Q: What does HSE06-D3(BJ)//r2SCAN+rVV10 give for the reaction O-H* + InMe3 → O-InMe2* + CH4 (InMe3 = trimethylindium) at a full inhibitor layer of butanethiol (bound by BuSH + OH* → C4H9S* + H2O; 3.3 per nm²), less one molecule per cell, on amorphous HfO₂ surface with an OH density of 6.7 nm⁻² (simulation cell cross-section 1.19 nm²) (remark: not checked against measurements; one patch of a glass that a learned potential made)?
A: The TS energy relative to separated reactants is -0.28 eV, the reaction barrier from the adsorbed state is 0.83 eV, the transition-state energy difference between the inhibited and uninhibited surfaces (inhibited − uninhibited, each at its best site) is 0.55 eV, the reaction energy with the products still adsorbed, referenced to the separated reactants is -1.90 eV and the net reaction energy with reactants and products at infinite separation is -1.71 eV.

Q: What does transition-state theory on optB88-vdW//r2SCAN+rVV10 give for the reaction Ru(EtCp)(dmpd) → C14H19Ru* + H* (by C-H scission; Ru(EtCp)(dmpd) = (2,4-dimethylpentadienyl)(ethylcyclopentadienyl)ruthenium) at a full inhibitor layer of 3-hexyne (bound by hexyne → C6H9* + ½ H2; 2.7 per nm²) on bare Cu(111) (1.48 nm² cell, gas at 10 Pa) (remark: not checked against measurements; a product has no bond to the surface, and might desorb; an unconfirmed saddle; the inhibitors move aside, over an unknown barrier; with estimated vibrations)?
A: The log10 of the rate constant of the reverse reaction in s⁻¹ at 250 °C is 9.0.

Task: estimate the transition-state theory on optB88-vdW//r2SCAN+rVV10 result for the reaction MoO2Cl2 → MoO2Cl* + Cl* at a full inhibitor layer of benzaldehyde (bound by benzaldehyde → benzaldehyde*; 2.2 per nm²), less one molecule per cell, on bare TiN(100) (1.78 nm² cell, gas at 10 Pa) (remark: not checked against measurements; the product can fall back, so it assumes a further step that takes 1 s; with estimated vibrations).
Answer: log10 of the net rate per site in s⁻¹ at 250 °C, for this reaction in the absence of competing ones -7.6, log10 of the net rate per site in s⁻¹ at 400 °C, for this reaction in the absence of competing ones -5.6 and log10 of the net rate per site in s⁻¹ at 550 °C, for this reaction in the absence of competing ones -4.4

Task: estimate the transition-state theory on optB88-vdW//r2SCAN+rVV10 result for the reaction Ru(EtCp)2 → C14H17Ru* + H* (by C-H scission; Ru(EtCp)2 = bis(ethylcyclopentadienyl)ruthenium) at a full inhibitor layer of aniline (bound by aniline → C6H6N* + ½ H2; 3.3 per nm²), less one molecule per cell, on clean ruthenium (101̄0) surface (A = 0.92 nm², P = 10 Pa) (remark: not checked against measurements; crowded by its periodic images; its electronic state is in doubt; r2SCAN+rVV10's magnetism here may be an artefact; with estimated vibrations).
Answer: activation energy for reaction out of the adsorbed state from the Arrhenius equation at 250 °C 0.34 eV and common logarithm of the forward reaction rate coefficient (per second, from the adsorbed state) at 250 °C 10.3

Task: estimate the transition-state theory on rev-vdW-DF2//r2SCAN+rVV10 result for the reaction O-H* + NiCp2 → O-Ni(C5H5)* + CpH (NiCp2 = bis(cyclopentadienyl)nickel) at a full inhibitor layer of (dimethylamino)trimethylsilane (bound by SiMe3(NMe2) + H* → SiC3H9* + C2H7N; 0.7 per nm²) on methylated a-SiO₂ slab modeling SiOCH, bearing 2.8 Si-CH₃ groups and 1.4 OH groups per nm² (A = 1.45 nm², P = 10 Pa) (remark: not checked against measurements; one patch of a glass that a learned potential made; the slab may have a lower form; with estimated vibrations).
Answer: log10 of the net rate per site in s⁻¹ at 150 °C, for this reaction in the absence of competing ones -9.2, log10 of the net rate per site in s⁻¹ at 250 °C, for this reaction in the absence of competing ones -7.5 and log10 of the net rate per site in s⁻¹ at 350 °C, for this reaction in the absence of competing ones -6.4

Task: estimate the transition-state theory on optB88-vdW//r2SCAN+rVV10 result for tetrakis(dimethylamido)hafnium adsorbed on a full inhibitor layer of butyltrihydroxysilane (bound by Si(nBu)(OH)3 → SiC4H11O3* + ½ H2; 5.4 per nm²) on clean tungsten (110) surface (simulation cell cross-section 1.48 nm²) (remark: not checked against measurements; with estimated vibrations).
Answer: log10[k_des,mol (s⁻¹)] at 150 °C 11.2 and log10[k_des,mol (s⁻¹)] at 250 °C 12.7

Q: What does r2SCAN+rVV10 give for the reaction MoCl5 → MoCl4* + Cl* at a full inhibitor layer of acetic acid (bound by AcOH + OH* → C2H3O2* + H2O; 4.1 per nm²), less one molecule per cell, on amorphous MoO₃ surface bearing 4.1 OH groups per square nanometer, a model of the native oxide on Mo metal (simulation cell cross-section 1.46 nm²) (remark: not checked against measurements; a product has no bond to the surface, and might desorb; a structure isn't fully relaxed; may be too low, as electrons probably enter the slab's coarsely sampled conduction band; one patch of a glass that a learned potential made; the reference layer relaxed to a lower form)?
A: The reaction energy with the products still adsorbed, referenced to the separated reactants is -1.15 eV.

Task: estimate the transition-state theory on rev-vdW-DF2//r2SCAN+rVV10 result for the reaction [C4H7O]* + MoCl5 → Cl* + [C4H7O]MoCl4* at a full inhibitor layer of butanal (bound by butanal → C4H7O* + ½ H2; 6.1 per nm²) on clean cobalt (0001) surface (A = 1.47 nm², P = 10 Pa) (remark: not checked against measurements; a structure isn't fully relaxed; an upper limit; from a constrained structure, not a true saddle; the adsorbed precursor is ionized, so this holds only at about one per cell; the final products' energy is unknown; the top may be a constrained point on the way into the layer; the true top may be higher; with estimated vibrations).
Answer: log10 of the net rate per site in s⁻¹ at 250 °C, for this reaction in the absence of competing ones -29.7, log10 of the net rate per site in s⁻¹ at 400 °C, for this reaction in the absence of competing ones -23.3 and log10 of the net rate per site in s⁻¹ at 550 °C, for this reaction in the absence of competing ones -19.2